Simulation summary

MoH(O)$_{2}$Cl + SiH$_{4}$ → MoH$_{2}$(O)$_{2}$ + SiH$_{3}$Cl ligand-exchange transition state in the gas phase, singlet path by ωB97X-D3(BJ) → incipient Si–Cl bond distance 2.35 Å, Mayer bond order of the forming Si-Cl bond 0.62
post-reaction complex of the silylation SnCl$_{2}$ + Si$_{2}$Cl$_{6}$ → Sn(SiCl$_{3}$)Cl + SiCl$_{4}$ in the gas phase, singlet by ωB97X-D3(BJ) → d(Si–Cl) for the bond formed by the reaction 2.02 Å, MBO(Si–Cl) for the bond formed during the reaction 1.23
gas-phase oxidative addition MoHCp(CO)2 + SiH2Cl2 → MoH(SiH2Cl)CpCl(CO)2 by ωB97X-D3(BJ) → d(Si–Cl) of the broken bond in the product 2.66 Å, residual Si···Cl Mayer bond order in the product after cleavage of that bond 0.25, newly formed Mo–Si bond distance in the product 2.50 Å, Mayer bond order between the newly bonded Mo and Si atoms in the product 0.69, newly formed Mo–Cl bond distance in the product 2.47 Å, Mayer bond order between the newly bonded Mo and Cl atoms in the product 0.80
reactant complex of the gas-phase oxidative addition Ru(Me-amd)2(CO) + SiH2Cl2 → Ru(Me-amd)2(SiH2Cl)Cl(CO), singlet; Me-amd: N,N'-dimethylacetamidinate by ωB97X-D3(BJ) → interatomic distance R(Si-Cl) for the bond cleaved during the reaction 2.13 Å, Mayer bond index of the Si-Cl bond that the reaction cleaves 1.04, d(Ru–Si) for the bond formed by the reaction 2.35 Å, MBO(Ru–Si) for the bond formed during the reaction 0.68, d(Ru–Cl) for the bond formed by the reaction 3.74 Å, MBO(Ru–Cl) for the bond formed during the reaction 0.05
SiHCl(NH$_{2}$)$_{2}$ + NH$_{3}$ → SiH(NH$_{2}$)$_{3}$ + HCl protolysis transition state in the gas phase, singlet path, step 2 of 2 by ωB97X-D3(BJ) → interatomic distance R(Si-Cl) for the bond cleaved during the reaction 3.46 Å, Mayer bond index of the Si-Cl bond that the reaction cleaves 0.06, interatomic distance R(H-N) for the bond cleaved during the reaction 1.34 Å, Mayer bond index of the H-N bond that the reaction cleaves 0.37, d(Si–N) for the bond formed by the reaction 1.79 Å, MBO(Si–N) for the bond formed during the reaction 0.96
first-order saddle point along the gas-phase oxidative-addition pathway from IrH(PF$_{3}$)$_{3}$ + SiH$_{2}$Cl$_{2}$ to IrH(SiH$_{2}$Cl)Cl(PF$_{3}$)$_{3}$, singlet path by ωB97X-D3(BJ) → bond-breaking Si···Cl distance 2.24 Å, Mayer bond order of the breaking Si–Cl bond 0.81, incipient Ir–Si bond distance 2.61 Å, Mayer bond order of the forming Ir-Si bond 0.49, incipient Ir–Cl bond distance 2.44 Å, Mayer bond order of the forming Ir-Cl bond 0.41